First-principles data

formula  space group  system  functional  remark  result
amorphous oxide with a metal composition of In:Ga:Zn = 2:1:2  -  O atom (bonded to 3 In and 1 Zn at 1.93 to 2.34 Å), defect-free, quenched sample 4  HSE06 on r2SCAN geometries  such values missed their lab check; a learned potential made the glass  nuclear quadrupole coupling constant C_Q of ¹⁷O -1.29 MHz
hydroxylated α-cristobalite SiO$_{2}$(101) (single silanols, 4.9 OH/nm²)  -  C atom (in a molecule with no bond to the surface; bonded to 2 H and 2 C) of intact adsorbed (3-aminopropyl)triethoxysilane, coverage 0.61 per nm²  r2SCAN ΔSCF on r2SCAN+rVV10 geometries  not checked against measurements  core-level C 1s binding-energy shift (relative to C bonded to 2 H and 2 C in gaseous APTES) 0.46 eV; initial-state part of the C 1s shift (relative to C bonded to 2 H and 2 C in gaseous APTES) 0.99 eV; final-state (screening) part of the C 1s shift (relative to C bonded to 2 H and 2 C in gaseous APTES) -0.53 eV
Rh(C2H5)(PF3)2 adsorbed on Al/Rh-terminated RhAl(110)  -  -  rev-vdW-DF2  -  shortest adsorbate-to-substrate Rh–Al bond distance 2.51 Å; minimum Rh(ads)-Rh(surf) bond distance 2.83 Å; rhodium–carbon bond length in the adsorbate 2.22 Å; d(C–C) in the adsorbate 1.51 Å; length of the longest Rh-P bond within the adsorbed species 2.20 Å; length of the longest F-P bond within the adsorbed species 1.59 Å
W_3 cluster adsorbed on Cu(100)  -  lowest heaped or upright form  r2SCAN+rVV10  -  shortest W-W bond length in the cluster 2.33 Å; d$_{min}$ to surface Cu 2.54 Å; net Bader charge of the cluster 0.65 e; Hirshfeld-partitioned net spin moment on the supported cluster 0.5 μB; cluster–support adhesion energy, E$_{adh}$ (gas-phase cluster fixed in the adsorbed geometry as reference, positive for binding) 6.92 eV
formation of [SbCl(OH)$_{5}$]⁻ from [Sb(OH)$_{6}$]⁻, Cl⁻ and H⁺ in aqueous solution with release of H$_{2}$O  -  -  PBE0-D3(BJ)/SMD//B3LYP-D4 with no outer waters and a literature proton hydration energy  not checked against measurements, and ωB97M-V/SMD's mean absolute error on binding constants is 8.1 log units  log K$_{eq}$ at 25 °C 11.1
reaction Ti(CH3CH(CH3)O)3(NH2)* → Ti(CH3CH(CH3)O)2(NH2)* + CH3CH(CH3)O* on N/Ti-terminated TiN(100)  -  -  rev-vdW-DF2  this method missed its lab check  intrinsic activation energy of the surface step, from the adsorbed reactant 1.70 eV
Sc3MgRu2  P4/mmm  -  r2SCAN + SOC  not checked against measurements  total Fermi surface area, summed over both spins 24.6 Å⁻²; ⟨v$_{F}$⟩ 5.47 ×10⁵ m/s; Fermi-level DOS per atom 0.580 states/(eV atom)
gas-phase dissociation Te(SiMe3)2⁻ → Te(SiMe3)⁻ + SiMe3  -  -  ωB97M-V//ωB97X-D3(BJ)  not checked against measurements; the ion is at best metastable  fragmentation energy at 0 K 0.44 eV
reaction Ta(N(CH3)2)5* → Ta(CH3NCH2)(N(CH3)2)4* + H* on Si-terminated TaSi2(10-12)  -  -  rev-vdW-DF2  this method missed its lab check; the barrier may be too low, as DFT didn't follow the whole path  intrinsic activation energy of the surface step, from the adsorbed reactant 0.41 eV; transition-state energy relative to the gas-phase reactant -0.58 eV
antipolar Pbca-Hf$_{0.5}$Zr$_{0.5}$O$_{2}$ with 3.12% of the host cations replaced by magnesium and 1.56% of the oxygen sites left vacant to compensate  -  clamped to the polar phase's (001) plane at 0% biaxial strain, in its own lowest orientation, one quasi-random Zr16Hf15MgO63 cell  r²SCAN  not checked against measurements  min(a$_{pc}$, b$_{pc}$, c$_{pc}$) 5.049 Å; b$_{pc}$ (a$_{pc}$ ≤ b$_{pc}$ ≤ c$_{pc}$) 5.079 Å; longest edge of the pseudocubic cell 5.258 Å
wurtzite GaN alloyed with Sc at 25% of the cation sites  -  (0001) film at +1% biaxial strain, one quasi-random Ga36Sc12N48 cell  r²SCAN  not checked against measurements  clamped static relative permittivity perpendicular to the c axis 10.71; c-axis static dielectric constant, strain-clamped 13.10
native copper oxide modeled as Cu$_{2}$O(100) with 5.6 bridging OH nm⁻²  -  tricarbonyl(trimethylenemethane)ruthenium adsorbed on a full inhibitor layer of 3-hexyne (bound by hexyne + H* → C6H11*; 2.8 per nm²), less one molecule per cell,, 1.43 nm² cell, gas at 10 Pa  transition-state theory on rev-vdW-DF2//r2SCAN+rVV10  not checked against measurements; with estimated vibrations  log10 θ$_{mol}$,eq (fractional, non-reactive) at 250 °C -8.1